Crystal & Symmetry & Case & Functional & Remark & E$_{opt}$ (vertical), hole photoionization to the valence band from charge +2 [eV] \\
\hline
monoclinic hafnium dioxide & P2$_{1}$/c, no. 14 & oxygen–hafnium divacancy, on the O site with 3 Hf neighbours at a mean 2.08 Å, net spin 2 μB at charge +2 and 1 μB at charge +1 & HISS & the host also self-traps holes; such values missed their lab check & 2.72 \\